Simulation summary

compound; symmetry; system; functional; remark; result; experiment
carbon disulfide; P42/mnm, tetragonal; -; r2SCAN+D3(BJ); doubtful; harmonic average of the effective mass of holes over crystal directions 0.961 m_e; -
C7H6ClNO2; P-1, triclinic; at 3 GPa; r2SCAN+D3(BJ); doubtful: the cell isn't fully relaxed; harmonic average of the effective mass of holes over crystal directions 4.064 m_e; -
Hf4VSSe9; P3m1; -; rev-vdW-DF2; doubtful: it includes the strain energy of another functional's geometry; E_form -1.2 eV atom⁻¹; -
4H-zinc sulfide; P63mc, hexagonal; -0.5% biaxial strain in the (11-20) plane; r2SCAN; -; "median energy of optical excitations 6.866 eV; elastic strain energy 0.482 meV per atom; average in-plane normal stress (+ tensile, − compressive) -0.695 GPa"; -
NbSn2PtTe7Se; Pm, monoclinic; -2.25% uniaxial strain along [001], other dimensions held; PBEsol; -; "average DOS within approximately ±0.4 eV of the Fermi level 0.555 states/eV per atom; elastic strain energy 4.320 meV per atom; uniaxial stress (tension positive) -2.138 GPa"; -
Sc2CrAu9; P4/mmm, tetragonal; -; PET-OMat-S (machine-learned potential); -; "G_Hill 15.56 GPa; aggregate Young's modulus Y (VRH) 44.82 GPa; elastic constant C11 144.2 GPa; elastic constant C12 117.4 GPa; elastic constant C13 112.7 GPa; elastic constant C33 146.2 GPa"; -
sodium chloride; R3m, rhombohedral; -1.5% biaxial strain in the (11-20) plane; HSE06; -; computed E_g^dir 6.197 eV; unstrained NaCl (NaCl type, Fm-3m): band gap 8.5 eV
KVSe2O8; C2/m, monoclinic; -; PBEsol; -; E_form -1.3 eV atom⁻¹; -
TlSe-type InGaTe2; I4/mcm; +2% uniaxial strain along [100]; r2SCAN; -; average volume per atom 31 Å^3/atom; -
Ta2CrGe3C6; P3m1; on the lattice of Ta2TiGe3C6; MACE-MPA-0 (machine-learned potential); -; "G_Hill 61.87 GPa; aggregate Young's modulus Y (VRH) 162.4 GPa; elastic constant C11 246.9 GPa; elastic constant C12 78.68 GPa; elastic constant C13 102.6 GPa; elastic constant C33 236.0 GPa"; -
Cu2BiMnSe4; I-42m; on the lattice of Cu2InMnSe4; r2SCAN; -; magnetic moment 0.5 μ_B/atom; -
BaMgSbH; P4/nmm, tetragonal; -; r2SCAN; -; incompressibility 33 GPa; -
Ta6S; P-1; -; PBEsol; -; θ_D from elastic constants 295.1 K; -
Sn2TiPbO6; P4mm, tetragonal; -; LDA; -; computed E_g^dir 1.952 eV; -
SmRhP; I41md, tetragonal; on the lattice of LaRhP; HSE06; -; computed band gap 0.0 eV; -
Ba2AuN; Cmcm, orthorhombic; -2% biaxial strain in the (001) plane; PBEsol; -; average volume per atom 26 Å^3/atom; -
C8H26Al2N4; P-1, triclinic; -; r2SCAN+D3(BJ); doubtful: the cell isn't fully relaxed; electron effective mass m* 1.11 m_e; -
CrPd12; Im-3, cubic; -; PBEsol; not the ground state; "elastic constant C44 45.65 GPa; largest local magnetic moment (spin contribution) 1.613 μ_B; VRH Poisson's ratio 0.366; polycrystalline longitudinal sound velocity 4.729 km/s; transverse wave speed c_T in a polycrystalline solid 2.172 km/s; θ_D from elastic constants 296.9 K"; -
NaP3O8; C2/m; -; r2SCAN; -; electron effective mass m* 0.71 m_e; -
V2GaSi; P63/mmc, hexagonal; -; r2SCAN; -; average DOS within approximately ±0.2 eV of the Fermi level 0.844 states/eV per atom; -
Ga3Al2P2Sb3; I-4m2, tetragonal; -; PBEsol; -; computed band gap 0.2 eV; -
TiPt2Al4; R-3m; +1.5% biaxial strain in the (11-20) plane; OFR2; -; "average DOS within approximately ±0.2 eV of the Fermi level 0.489 states/eV per atom; DOS spin polarization near E_F 58.40 %; largest local magnetic moment (spin contribution) 0.668 μ_B"; -
ScICl; P1; -0.75% biaxial strain in the (001) plane; LDA; -; computed band gap 0.0 eV; -
TaW4MoN6; P-6m2, hexagonal; -; MS0; doubtful: it includes the strain energy of another functional's geometry; E_form -0.2 eV atom⁻¹; -